DFT results

Q: What does r2SCAN meta-GGA give for the (021) face of Ga3IrNi2 (No. 65) (no spin)?
A: The work function is 4.65 eV.

Q: What does r2SCAN meta-GGA give for the (010) surface of Ru5ZnAl7 (Cmmm)?
A: The work function is 3.02 eV.

Task: estimate the r2SCAN meta-GGA result for the (112) face of GaTcThH2 (No. 63).
Answer: work function 3.97 eV

Q: What does r2SCAN meta-GGA give for the (10-14) face of GaSc2Te (No. 194)?
A: The work function is 3.82 eV.

Q: What does r2SCAN meta-GGA give for the (112) surface of Rh2HfIn (I4/mmm)?
A: The work function is 4.36 eV.

Q: What does r2SCAN meta-GGA give for the (10-1) face of Sn2RhMg (No. 14)?
A: The work function is 4.13 eV.

Q: What does r2SCAN meta-GGA give for the (100) face of Ni4ZrMg (No. 216) (no spin)?
A: The work function is 4.13 eV.

Q: What does r²SCAN+D4 give for the (001) face of TaS5 (No. 11)?
A: The work function is 4.92 eV.

Task: estimate the r²SCAN+rVV10 result for the (10-13) surface of Sc2ZrN2 (P-3m1).
Answer: work function 2.90 eV

Q: What does r²SCAN+rVV10 give for the (001) face of Ga4La3Ba (No. 47) (another cut)?
A: The work function is 2.50 eV.

Q: What does r2SCAN meta-GGA give for the (310) face of Al4Au8Ca (No. 139)?
A: The work function is 4.43 eV.

Q: What does r2SCAN meta-GGA give for the (201) face of Cu2Mg3 (No. 127)?
A: The work function is 3.87 eV.

Q: What does r2SCAN meta-GGA give for the (310) face of PdBiO4 (No. 65)?
A: The work function is 6.09 eV.

Q: What does r2SCAN meta-GGA give for the (130) face of Al6Zr3Ge (No. 65)?
A: The work function is 4.30 eV.

Q: What does r2SCAN meta-GGA give for the (111) face of In2AgZr5 (No. 140)?
A: The work function is 3.84 eV.

Task: estimate the r2SCAN meta-GGA result for the (001) face of ReHf2 (No. 63).
Answer: work function 4.33 eV

Task: estimate the r2SCAN meta-GGA result for the (013) face of Ir2Fe (No. 71).
Answer: work function 5.31 eV

Q: What does r2SCAN meta-GGA give for the (100) face of Re3Nb2Ta (No. 65)?
A: The work function is 4.67 eV.

Task: estimate the r2SCAN meta-GGA result for the (010) face of W2ZrB3 (No. 63).
Answer: work function 3.68 eV

Task: estimate the DFT (PBEsol) result for the (0001) face of Al3Cd2Ag4 (No. 166).
Answer: work function 4.38 eV

Q: What does r2SCAN meta-GGA give for the (02-21) face of Ti7C6 (No. 148)?
A: The work function is 3.03 eV.

Q: What does r2SCAN meta-GGA give for the (110) surface of LaSi2 (P4332)?
A: The work function is 4.02 eV.

Q: What does r2SCAN meta-GGA give for the (0001) face of Zn2Ni3Ge4 (No. 164) (no spin)?
A: The work function is 4.90 eV.

Task: estimate the r2SCAN meta-GGA result for the (311) face of Hg2Ag3Sc (No. 11).
Answer: work function 4.02 eV